Computed values

Calculations on an Os monomer on Ru(0001) with transition-state theory on PBEsol with r²SCAN+rVV10's prefactor (remark: the same calculation in r2SCAN+rVV10 missed its lab check on barriers) yield a rate constant k_hop(25 °C) per path, easiest direction of 8.7 s⁻¹, a rate constant k_hop(100 °C) per path, easiest direction of 1900 s⁻¹, a rate constant k_hop(250 °C) per path, easiest direction of 850000 s⁻¹ and a rate constant k_hop(400 °C) per path, easiest direction of 2.5e+07 s⁻¹.
Calculations on an Ag monomer on W(211) with transition-state theory on PBEsol (remark: the same calculation in r2SCAN+rVV10 missed its lab check on barriers; the search for paths was incomplete; a saddle lies slightly off the traced path) yield a rate constant k_hop(25 °C) per path, easiest direction of 4.6e+07 s⁻¹, a rate constant k_hop(100 °C) per path, easiest direction of 3.4e+08 s⁻¹, a rate constant k_hop(250 °C) per path, easiest direction of 3.4e+09 s⁻¹ and a rate constant k_hop(400 °C) per path, easiest direction of 1.2e+10 s⁻¹.
With transition-state theory on r²SCAN+rVV10, we obtain for a single Ag adatom on 1.5% biaxially tensile-strained Al(111) (remark: not checked against measurements) a rate constant k_hop(25 °C) per path, easiest direction of 6.6e+10 s⁻¹.
With transition-state theory on r²SCAN+rVV10, we obtain for a Sb monomer on Ag(100) (remark: this method missed its lab check on barriers) a rate constant k_hop(25 °C) per path, easiest direction of 0.21 s⁻¹, a rate constant k_hop(100 °C) per path, easiest direction of 87 s⁻¹, a rate constant k_hop(250 °C) per path, easiest direction of 85000 s⁻¹ and a rate constant k_hop(400 °C) per path, easiest direction of 3.9e+06 s⁻¹.
Calculations on an isolated Sb adatom on the clean, Ti-terminated TiN(111) surface with transition-state theory on rev-vdW-DF2 (remark: the same calculation in r2SCAN+rVV10 missed its lab check on barriers; the search for paths was incomplete; the program warned about an electronic state) yield a rate constant k_hop(25 °C) per path, easiest direction of 4.2e+10 s⁻¹.
With transition-state theory on rev-vdW-DF2 with r²SCAN+rVV10's prefactor, we obtain for a single Si adatom on clean TaC(100) (remark: the same calculation in r2SCAN+rVV10 missed its lab check on barriers) a rate constant k_hop(25 °C) per path, easiest direction of 93 s⁻¹, a rate constant k_hop(100 °C) per path, easiest direction of 12000 s⁻¹, a rate constant k_hop(250 °C) per path, easiest direction of 2.8e+06 s⁻¹ and a rate constant k_hop(400 °C) per path, easiest direction of 5.9e+07 s⁻¹.
With transition-state theory on rev-vdW-DF2 with r²SCAN+rVV10's prefactor, we obtain for a single Fe adatom on bare MgO(100) (remark: the same calculation in r2SCAN+rVV10 missed its lab check on barriers) a rate constant k_hop(25 °C) per path, easiest direction of 1.1 s⁻¹, a rate constant k_hop(100 °C) per path, easiest direction of 330 s⁻¹, a rate constant k_hop(250 °C) per path, easiest direction of 210000 s⁻¹ and a rate constant k_hop(400 °C) per path, easiest direction of 7.4e+06 s⁻¹.
With transition-state theory on HSE06//r²SCAN+rVV10 with r²SCAN+rVV10's prefactor, we obtain for an isolated Rh adatom on a 1T-SnS2 monolayer (remark: the same calculation in r2SCAN+rVV10 missed its lab check on barriers) a rate constant k_hop(25 °C) per path, easiest direction of 1e-15 s⁻¹, a rate constant k_hop(100 °C) per path, easiest direction of 4.1e-10 s⁻¹, a rate constant k_hop(250 °C) per path, easiest direction of 0.0010 s⁻¹ and a rate constant k_hop(400 °C) per path, easiest direction of 3.5 s⁻¹.
Calculations on a single Co adatom on Cu(111) with Ni in a quarter of its top layer with transition-state theory on PBEsol with r²SCAN+rVV10's prefactor (remark: not checked against measurements; the added element's arrangement is assumed) yield a rate constant k_hop(25 °C) per path, easiest direction of 240000 s⁻¹, a rate constant k_hop(100 °C) per path, easiest direction of 6.1e+06 s⁻¹, a rate constant k_hop(250 °C) per path, easiest direction of 2.4e+08 s⁻¹ and a rate constant k_hop(400 °C) per path, easiest direction of 1.8e+09 s⁻¹.
Calculations on a Zn monomer on Mo(211) with transition-state theory on RPBE with r²SCAN+rVV10's prefactor (remark: the same calculation in r2SCAN+rVV10 missed its lab check on barriers) yield a rate constant k_hop(25 °C) per path, easiest direction of 8e+07 s⁻¹, a rate constant k_hop(100 °C) per path, easiest direction of 6.3e+08 s⁻¹, a rate constant k_hop(250 °C) per path, easiest direction of 6.7e+09 s⁻¹ and a rate constant k_hop(400 °C) per path, easiest direction of 2.5e+10 s⁻¹.
With transition-state theory on PBEsol with r²SCAN+rVV10's prefactor, we obtain for a Sb monomer on Pt(111) (remark: the same calculation in r2SCAN+rVV10 missed its lab check on barriers) a rate constant k_hop(25 °C) per path, easiest direction of 7.4e+07 s⁻¹, a rate constant k_hop(100 °C) per path, easiest direction of 6e+08 s⁻¹, a rate constant k_hop(250 °C) per path, easiest direction of 6.5e+09 s⁻¹ and a rate constant k_hop(400 °C) per path, easiest direction of 2.5e+10 s⁻¹.
With transition-state theory on r²SCAN+rVV10 with PBEsol's prefactor, we obtain for a Sn monomer on Pd(111) (remark: this method missed its lab check on barriers; the slab's magnetism may be an artefact) a rate constant k_hop(25 °C) per path, easiest direction of 7.8e+09 s⁻¹, a rate constant k_hop(100 °C) per path, easiest direction of 2.3e+10 s⁻¹ and a rate constant k_hop(250 °C) per path, easiest direction of 8.1e+10 s⁻¹.
With transition-state theory on r²SCAN+rVV10, we obtain for an isolated Mg adatom on a 1T-ZrS2 monolayer (remark: this method missed its lab check on barriers; may depend on the cell and k-mesh) a rate constant k_hop(25 °C) per path, easiest direction of 6.2 s⁻¹, a rate constant k_hop(100 °C) per path, easiest direction of 1600 s⁻¹, a rate constant k_hop(250 °C) per path, easiest direction of 900000 s⁻¹ and a rate constant k_hop(400 °C) per path, easiest direction of 3e+07 s⁻¹.
Calculations on an isolated Al adatom on clean β-Si3N4(0001) with transition-state theory on PBEsol with r²SCAN+rVV10's prefactor (remark: the same calculation in r2SCAN+rVV10 missed its lab check on barriers; it lies within the top layers, so is no ordinary adatom; the program warned about an electronic state; the surface is metastable, as it has a lower form) yield a rate constant k_hop(25 °C) per path, easiest direction of 6.4e-14 s⁻¹, a rate constant k_hop(100 °C) per path, easiest direction of 1.2e-08 s⁻¹, a rate constant k_hop(250 °C) per path, easiest direction of 0.012 s⁻¹ and a rate constant k_hop(400 °C) per path, easiest direction of 26 s⁻¹.
Calculations on a single S adatom on Zr(0001) with transition-state theory on RPBE (remark: the same calculation in r2SCAN+rVV10 missed its lab check on barriers; the program warned about an electronic state; the slab's magnetism may be an artefact; the prefactor is assumed, and may be tenfold off; only a scale, as the barrier is under 3 kT) yield a rate constant k_hop(400 °C) per path, easiest direction of 7.5e+11 s⁻¹.
With transition-state theory on HSE06//r²SCAN+rVV10 with r²SCAN+rVV10's prefactor, we obtain for an isolated Pd adatom on a 1T-PtSe2 monolayer (remark: the same calculation in r2SCAN+rVV10 missed its lab check on barriers; only a scale, as the barrier is under 3 kT) a rate constant k_hop(400 °C) per path, easiest direction of 1.4e+11 s⁻¹.